First-principles data

r2SCAN gives trigonal TlGaSiO<sub>4</sub> (P31c) a mean Bader charge (Tl) of 0.81 e, a mean Bader charge (Ga) of 2.02 e, a mean Bader charge (Si) of 3.33 e and a mean Bader charge (O) of -1.54 e.
r2SCAN predicts that Sc3Pt2Ga (P4/mmm) has a states at Fermi level with spin-orbit coupling of 0.46 per eV per atom.
r²SCAN+rVV10 predicts that Rb2NaZnAs2 (Ibam) has a volume of 29 Å³/atom.
r2SCAN predicts that orthorhombic Ba<sub>2</sub>SiO<sub>4</sub> (Pnma) has a mean Bader charge (Ba) of 1.61 e, a mean Bader charge (Si) of 3.28 e and a mean Bader charge (O) of -1.63 e.
r2SCAN gives hexagonal CaMnAl<sub>9</sub> (P6<sub>3</sub>/mmc) (remark: metallic, and in good metals electrons carry most of the heat) a bulk over shear modulus of 3.91, a longitudinal sound speed of 5.91 km/s, a transverse sound speed of 2.58 km/s, a mean sound speed of 2.91 km/s, a Debye temperature of 332 K and a minimum lattice thermal conductivity of 0.90 W/(m K).
r²SCAN+rVV10 gives monoclinic Al(NH<sub>3</sub>)<sub>2</sub>F<sub>3</sub> (C2/m) an electrons per atom (filled shells, Al 3p) of 0.6, a band centre from the valence band top (filled shells, Al 3p) of -3.36 eV, an electrons per atom (filled shells, N 2p) of 4.3, a band centre from the valence band top (filled shells, N 2p) of -3.77 eV, an electrons per atom (filled shells, H 1s) of 0.4 and a band centre from the valence band top (filled shells, H 1s) of -4.98 eV.
r²SCAN shifted to the HSE06 gap gives rhombohedral Ac<sub>6</sub>CmO<sub>12</sub> (R-3) a refractive index at 589 nm (across c) of 2.44 and a refractive index at 589 nm (along c) of 2.46.
r2SCAN gives cubic Co<sub>24</sub>Ni<sub>5</sub> (I-43m) a bulk modulus of 211 GPa.
r2SCAN predicts that orthorhombic YRu<sub>2</sub>SiC (Cmcm) has a mean Bader basin volume (Y) of 14.0 Å³, a mean Bader basin volume (Ru) of 17.4 Å³, a mean Bader basin volume (Si) of 13.5 Å³ and a mean Bader basin volume (C) of 12.4 Å³.
r²SCAN+rVV10 gives rhombohedral BaRh (R-3m) a magnetisation of 0.12 T and a spin polarisation at Fermi level of -59 %.
r2SCAN predicts that monoclinic CoInCrS<sub>3</sub> (P2<sub>1</sub>/m) has a mean Bader basin volume (Co) of 11.1 Å³, a mean Bader basin volume (In) of 27.0 Å³, a mean Bader basin volume (Cr) of 9.6 Å³ and a mean Bader basin volume (S) of 23.7 Å³.
r²SCAN+rVV10 predicts that La2YScSe6 (P21/c) has a gap slope with pressure of -17.8 meV/GPa, a theoretical gap slope with log volume of 1.11 eV, a theoretical least direct gap slope with log volume of 1.11 eV and a hydrostatic bulk modulus of 62.0 GPa.
r²SCAN+rVV10 predicts that triclinic C<sub>14</sub>H<sub>11</sub>ClN<sub>2</sub>OS (P-1) has an electron density of states mass of 9.2 m_e, an effective density of conduction states at 300 K of 7e+20 per cm³, a distance to the next conduction band of 0.02 eV, a hole mass of 9.2 m_e, a hole density of states mass of 6.7 m_e and an effective density of valence states at 300 K of 4.4e+20 per cm³.
r2SCAN gives monoclinic YAu<sub>4</sub>Ga (P2/m) a states at the Fermi level per eV per atom of its element (Y 4d) of 0.56, a states at the Fermi level per eV per atom of its element (Au 5d) of 0.067, a states at the Fermi level per eV per atom of its element (Ga 4s) of 0.17 and a states at the Fermi level per eV per atom of its element (Ga 4p) of 0.29.
r2SCAN predicts that orthorhombic Y<sub>3</sub>Mg<sub>2</sub>Ir<sub>2</sub>PtZn (Amm2) has an electrons per atom (filled shells, Y 4d) of 2.2, a band centre from the Fermi level (filled shells, Y 4d) of -2.63 eV, an electrons per atom (filled shells, Ir 5d) of 8.3, a band centre from the Fermi level (filled shells, Ir 5d) of -2.44 eV, an electrons per atom (filled shells, Pt 5d) of 9.3 and a band centre from the Fermi level (filled shells, Pt 5d) of -3.58 eV.
r²SCAN+U gives rhombohedral GdNiO<sub>3</sub> (R-3c) a wavelength (dip in reflectance) of 460 nm and a reflectance (dip in reflectance) of 11 %.
r²SCAN+U gives orthorhombic LaCrGeO<sub>5</sub> (Pbam) a bulk modulus of 181 GPa.
r2SCAN predicts that orthorhombic Rh<sub>5</sub>AgZn<sub>6</sub> (Immm) has a bulk modulus of 179 GPa.
r²SCAN+rVV10 gives tetragonal Li<sub>2</sub>CuI<sub>4</sub> (P-42m) a nearest neighbours (Cu–I) of 2.60 Å and a nearest neighbours (Li–I) of 2.75 Å.
r²SCAN+U gives monoclinic Sr<sub>6</sub>Ni<sub>2</sub>RuO<sub>12</sub> (C2/m) a plasma frequency of 1.00 eV, a rms Fermi velocity of 1.37 ×10⁵ m/s, a resistivity times mean free path of 93.1 ×10⁻¹⁶ Ω m², a lowest plasma frequency of 0.36 eV, a highest plasma frequency of 1.48 eV and a resistivity times mean free path along best axis of 49.5 ×10⁻¹⁶ Ω m².
r2SCAN predicts that rhombohedral SrGa<sub>2</sub>O(BO<sub>3</sub>)<sub>2</sub> (R32) has a nearest neighbours (B–O) of 1.37 Å, a nearest neighbours (Ga–O) of 1.74 Å and a nearest neighbours (Sr–O) of 2.52 Å.
r²SCAN+rVV10 gives monoclinic AuInSi<sub>2</sub>Te<sub>6</sub> (C2/c) a volume of 32 Å³/atom.
r2SCAN gives cubic Cu<sub>13</sub>MoSi<sub>3</sub>S<sub>16</sub> (P-43n) a band centre from the Fermi level (filled shells, S 3p) of -4.23 eV.
r²SCAN+rVV10 gives tetragonal AgReO<sub>2</sub>F<sub>4</sub> (P-42<sub>1</sub>m) an energy above hull of 0.0 meV/atom, a cohesive energy of 4.48 eV/atom, a density of 5.73 g/cm³ and a formation energy with spin-orbit coupling of -1.912 eV/atom.
r2SCAN predicts that orthorhombic CaIrIn<sub>2</sub>Al<sub>2</sub> (Pmma) has a mean interband ε2 from 800 to 2500 nm of 17.
r2SCAN gives PdSnSb (P21/c) a field gradient Vzz (Pd) of 3.24 ×10²¹ V/m², a field gradient's asymmetry (Pd) of 0.52, a quadrupole coupling size (Pd) of 51.7 MHz, a highest NQR line (Pd) of 14.8 MHz, a field gradient Vzz (Sn) of 16.6 ×10²¹ V/m² and a field gradient's asymmetry (Sn) of 0.92.
r²SCAN+rVV10 gives Na2PbCdTe4 (I-4) a field gradient Vzz (Pb) of 8.44 ×10²¹ V/m², a field gradient's asymmetry (Pb) of 0.00, a field gradient Vzz (Cd) of 5.68 ×10²¹ V/m², a field gradient's asymmetry (Cd) of 0.00, a field gradient Vzz (Te) of 50.7 ×10²¹ V/m² and a field gradient's asymmetry (Te) of 0.55.
r2SCAN predicts that tetragonal YB<sub>2</sub>C<sub>2</sub> (P4/mbm) has an absorption of a small sphere in water (400 to 700 nm) of 24 μm²/μm³ and an absorption of a small sphere in water (700 to 1350 nm) of 15 μm²/μm³.
r²SCAN+U predicts that rhombohedral CuFeF<sub>6</sub> (R-3) has a bulk modulus of 34 GPa.
r²SCAN shifted to the HSE06 gap predicts that Cs3GdV2O8 (P-3m1) has a refractive index at 589 nm (across c) of 1.89 and a refractive index at 589 nm (along c) of 1.91.
r2SCAN predicts that monoclinic Pd<sub>2</sub>Pt<sub>8</sub>Sb (C2/m) has an interband ε2 (0.5 eV) of 158, an interband ε2 (0.75 eV) of 94, an interband ε2 (1 eV) of 69, an interband ε2 (1.25 eV) of 46, an interband ε2 (1.5 eV) of 37 and an interband ε2 (2 eV) of 24.
HSE06 predicts that orthorhombic FrMgVF<sub>6</sub> (Imma) has a sizes of the largest moments within atomic spheres (V) of 1.53 μB.